Computed values

| crystal | space group | system | method | remark | result |
|---|---|---|---|---|---|
| amorphous indium gallium zinc oxide with an atomic ratio of In:Ga:Zn = 2:1:2 | - | O atom (bonded to 2 In, 1 Ga and 1 Zn; 3.43 Å from the defect) at interstitial H (charge +1; as a hydroxyl; nearest metals Ga at 2.5 Å, Ga at 2.5 Å, Zn at 2.6 Å, In at 2.7 Å and In at 2.7 Å) | r²SCAN | such values missed their lab check; a learned potential made the glass; includes a lasting rearrangement of the glass | C_Q(¹⁷O) -1.91 MHz; EFG asymmetry parameter η 0.79 |
| α-Al2O3 | R-3c | C on O's site next to C on O's site, charge +1, spin 1/2, about C1 symmetry, nucleus: Al with 5 O at 1.86 to 1.98 Å and 1 C at 2.04 Å, 2.04 Å from the atom with the most spin | DD-PBE0 on HSE06 geometries | - | ∫(ρ↑ − ρ↓) dV over the atom's Voronoi cell 0.032 electrons |
| clean NiAl(110) surface | - | ordered monolayer of the phosphonic acid C11H26NO3P (R-PO(OH)2 → RPO3H* + ½ H2, R = 11-aminoundecyl) | r2SCAN+rVV10 on rev-vdW-DF2 geometries | this kind of calculation missed its lab check | surface coverage giving the lowest energy per molecule, out of 3.46 and 4.33 4.33 molecules/nm² |
| 4H-SiC(000-1) terminated by one H per top-layer C atom, after adsorption of 2.0 H nm⁻² | - | removal of one surface atom as CH4(g), simulation cell with a 0.98 nm² cross-section parallel to the surface | RPBE//r2SCAN+rVV10 | not checked against measurements; a rebuilt layer, which a real surface needn't reach; an upper bound; on the hexagonally stacked one of this polytype's two terraces | removal energy at the easiest site found, with any ligands taken from the surface 1.66 eV |
| monoclinic HfO₂ | P2₁/c, monoclinic | N atom occupying an O lattice site next to interstitial Cu, O site (3 × Hf, 2.04–2.14 Å), q = +2 | r²SCAN | such values missed their lab check, which had only other elements; the frozen core may make Hf's shifts 10 to 20% too large | Hf 4f EB(defective) − EB(pristine) in the initial-state picture for an atom 2.2 Å from the defect centre 0.23 eV; Hf 4f EB(defective) − EB(pristine) in the initial-state picture for an atom 2.4 Å from the defect centre 0.42 eV; Hf 4f EB(defective) − EB(pristine) in the initial-state picture for an atom 2.6 Å from the defect centre 0.23 eV; Hf 4f EB(defective) − EB(pristine) in the initial-state picture for an atom 3.2 Å from the defect centre 0.53 eV; Hf 4f EB(defective) − EB(pristine) in the initial-state picture for an atom 3.7 Å from the defect centre 0.64 eV; Hf 4f EB(defective) − EB(pristine) in the initial-state picture for an atom 4.2 Å from the defect centre 0.54 eV |
| monoclinic ZrO2 | P21/c | Cl on O's site next to Ta on Zr's site, charge -1, spin 1/2, on the O site with 3 Zr at a mean 2.09 Å, about C1 symmetry, nucleus: O with 2 Zr at 2.06 to 2.13 Å and 1 Ta at 2.09 Å, 2.09 Å from the atom with the most spin | HSE06 | this charge is never the stable one; the sign means little, as η is near 1 | ¹⁷O quadrupolar coupling constant CQ -1.58 MHz; EFG asymmetry parameter η 0.92 |
| fluorinated bixbyite Y2O3(111), with 9.3 F per nm² | - | etch step *YF3 + *O + HF(g) + H2O(g) → *YF3-F + *O-H + H2O(g) (HF splitting its H-F bond over YF3 and O, with H2O as the proton's relay), 1.94 nm² cell | r2SCAN+rVV10 | the surface has many forms, and lower ones may exist; charges from the smooth valence density | Bader charge of the reacting Y atom at the transition state 2.30 e; Bader charge of the reacting F atom at the transition state -0.78 e |
| W | Im-3m | free-standing 1.12 nm thick (110) film, 5 atomic layers, with 7 O atoms/nm² adsorbed in an ordered layer on the top face, 300 K, current along [001] | PBEsol + non-self-consistent spin-orbit coupling on rescaled r2SCAN geometries | not checked against measurements | ballistic Landauer conductance per width 10.8 G₀/nm; Sharvin conductance per unit cross section GSh/A 0.753 ×10¹⁵ S/m²; bulk-normalized ballistic conductance per area 0.846; ratio of electrical conductivity to that of the bulk for a common constant relaxation time 0.589; ballistic conductance normalized to the clean-film value in the same crystallographic direction 0.671 |
| 2H-MoTe₂:N (P63/mmc, [N] = 2.6×10²⁰ cm⁻³, 1% of Te sites) | - | layered bulk, neutral dopants in a periodic supercell, undoped r2SCAN+rVV10 lattice parameters, without SOC | LAK on r2SCAN+rVV10 geometries | not checked against measurements | M_tot per dopant 0.99 μ_B; local magnetic moment of N 0.14 μ_B; spin moment on the atoms adjacent to N -0.15 μ_B |
| gas-phase ion-pair formation e⁻ + Ti(MeCp)H3 → Ti(MeCp)H2⁺ (rearranged) + H⁻ + e⁻ | - | - | PBE0-D3(BJ)//ωB97X-D3(BJ) | not checked against measurements | thermochemical reaction threshold ΔE(0 K) 7.87 eV |
| phosphorus diffusion along the CSL heterointerface of Mo(110) and Ti-terminated TiN(111) | - | 14:13 supercell match, relative rotation 0.8°, with the strain (0.2% and -2.7%) applied to TiN | r²SCAN | this method missed its lab check; an idealized interface | substitutional P energy relative to the most stable P site there 0.00 eV; ΔE(P_Mo–V_Mo) vs. the lowest-energy P configuration there 2.34 eV; relative energy of the P interstitial or interstitialcy, referenced to the most stable P state there 0.85 eV |
| the reaction Si2H6* → 2 SiH3* on Ru(10-15) precovered with 2.4 Me-amd per nm² | - | 1.69 nm² cell, Me-amd: N,N'-dimethylacetamidinate | r2SCAN+rVV10//rev-vdW-DF2 | the same calculation in rev-vdW-DF2 missed its lab check on clean surfaces' barriers; the barrier may be far too high, as the path may not begin at the reactant's lowest pose; any barrier to entering the layer is left out; only an estimate, as no saddle converged | saddle-point energy with respect to the gaseous reactant -4.09 eV |
| initially bare Pd(111), after adsorbing 7.6 Cl per nm² | - | 0.79 nm² cell | r2SCAN+rVV10 | its electronic state is in doubt; r2SCAN+rVV10's magnetism here may be an artefact; this method missed its lab check on level shifts | work function 6.32 eV; ΔWF vs. unmodified surface 1.07 eV |
| Cl⁻ + LaCl₂(CO)⁺ ion-pair channel of gas-phase LaCl₃(CO) under electron impact | - | - | PBE0-D3(BJ)//ωB97X-D3(BJ) | not checked against measurements | thermochemical reaction threshold ΔE(0 K) 7.59 eV |
| dissociation of adsorbed H₂O into adsorbed OH and H on Mo(321) with 2.4 preadsorbed Cp ligands per nm² | - | 1.67 nm² of surface per periodic cell | harmonic transition-state theory on RPBE//rev-vdW-DF2 | the layer rearranges into a lower form than its reference; the layer has a lower arrangement that the search missed | log10 of the reverse rate constant in s⁻¹ at 300 °C, per site at unit coverages -4.3 |
| h-BN | - | Al atom occupying a B lattice site, at the measured lattice, charge -1, spin 1/2, about Cs symmetry, nucleus: N with 2 B at 1.41 Å and 1 Al at 1.79 Å, 3.34 Å from the atom with the most spin | r2SCAN on HSE06 geometries | this charge is never the stable one | e²Qq/h (¹⁴N) -2.50 MHz; ∫(ρ↑ − ρ↓) dV over the atom's Voronoi cell 0.051 electrons |
| vacancy-compensated Y-doped Pca2₁ HfO₂ (Y on 12.5% of cation sites, vacancies on 3.12% of O sites) with the dopants filling adjacent cation planes normal to b in turn | - | fully relaxed Hf₂₈Y₄O₆₂ supercell, single-domain, x_1 along the long axis and x_3 along P, with P referenced to fluorite | r2SCAN+rVV10 | not checked against measurements | piezoelectric coefficient d33 -1.7 pm/V; piezoelectric coefficient d31 -1.3 pm/V; piezoelectric coefficient d32 -2.2 pm/V; piezoelectric coefficient d15 0.1 pm/V; piezoelectric coefficient d24 6.6 pm/V; d33,f (clamped film, along c) -2.77 pm/V |
| bixbyite In₂O₃ | Ia-3, cubic | Zn atom occupying an In lattice site next to interstitial F, ground-state structure at each charge state q | HSE06 | the pair may not be bound; not checked against measurements | relaxation volume at charge -2, Fermi level at the top of the valence band 4.5 Å³; relaxation volume ΔV_rel of the -2 charge state, Fermi energy at the conduction band edge -7.3 Å³; minimum dE_f/dε over defect orientations for biaxial tensile strain in the (001) plane, q = -2, EF at the VBM -55 meV/%; (dE_f/dε_∥)_max over orientations, (001) biaxial strain, tension positive, q = -2, EF = E_VBM -43 meV/%; rate of change of the formation energy with uniaxial-stress tensile strain along [110], q = -2, Fermi energy at the valence band edge, lowest value over orientations -40 meV/%; strain coefficient of the formation energy (tension positive) for uniaxial loading along [110] with free lateral relaxation, most positive over orientations, charge -2, Fermi level at EV 11 meV/% |
| C | Fd-3m, cubic | substitutional B impurity next to a substitutional S impurity, ground-state structure at each charge state q | DD-r2SCAN | - | relaxation volume at charge -1, Fermi level at the top of the valence band 10.2 Å³; relaxation volume ΔV_rel of the -1 charge state, Fermi energy at the conduction band edge 9.4 Å³; minimum dE_f/dε over defect orientations for biaxial tensile strain in the (001) plane, q = -1, EF at the VBM -840 meV/%; (dE_f/dε_∥)_max over orientations, (001) biaxial strain, tension positive, q = -1, EF = E_VBM -383 meV/%; rate of change of the formation energy with uniaxial-stress tensile strain along [110], q = -1, Fermi energy at the valence band edge, lowest value over orientations -671 meV/%; strain coefficient of the formation energy (tension positive) for uniaxial loading along [110] with free lateral relaxation, most positive over orientations, charge -1, Fermi level at EV -160 meV/% |
| Mo on Ti's site in amorphous Ti35Al15N50 | - | mean over sites | r²SCAN | not checked against measurements; a learned potential made the glass; some hops differ from the host atom's; sites were chosen for an easy hop of the host's atom | Eb(solute–V_Ti), neighbouring pair, positive for attraction -0.06 eV |
| Al(CH₃)₂Cl* → Al(CH₃)₂* + Cl* on Br-precovered, Al-terminated Al₃Ti(110) (8.6 Br/nm²) | - | 1.4 nm² of surface per periodic cell | r2SCAN+rVV10//rev-vdW-DF2 | the same calculation in rev-vdW-DF2 missed its lab check on clean surfaces' barriers; the layer has a lower arrangement that the search missed; the surface itself rearranges; counts from the reactant's rearranged layer; the top may be too high, as its layer is in a higher form than the reactant's; may include a further rebuilding of the surface; it binds differently on the clean surface; the clean surface's value is doubtful | TS energy shift, covered minus clean surface, gas-referenced 2.38 eV |
| amorphous indium gallium zinc oxide with an atomic ratio of In:Ga:Zn = 1:3:2 | - | O atom (bonded to 2 In and 2 Zn at 1.95 to 2.59 Å), defect-free, melt-quenched sample 6 | r2SCAN with semicore states | such values missed their lab check; a learned potential made the glass | C_Q(¹⁷O) 4.06 MHz |
| bare Ag(111) | - | ordered monolayer of the carboxylic acid C7H5F9O2 (R-COOH → RCOO* + ½ H2, R = 1H,1H,2H,2H-perfluorohexyl), 3.47 molecules per nm², 1 per cell | rev-vdW-DF2 | not checked against measurements | ΔE_rxn per molecule (vs uncoated surface + gas, negative if favourable) -0.65 eV; reaction energy per unit area relative to the uncoated surface and gas-phase molecules (negative = favorable) -2.3 eV/nm²; surface work function prior to functionalisation 4.76 eV |
| HCOO adsorbate on Ir(111) precovered with ethylcyclopentadienyl at an areal density of 1.2 nm⁻² | - | 1.61 nm² of surface per periodic cell | RPBE//rev-vdW-DF2 | the same calculation in rev-vdW-DF2 missed its lab check on clean surfaces; the clean surface's cell may differ in width | E_ads − E_ads(clean surface), positive if weaker 0.10 eV |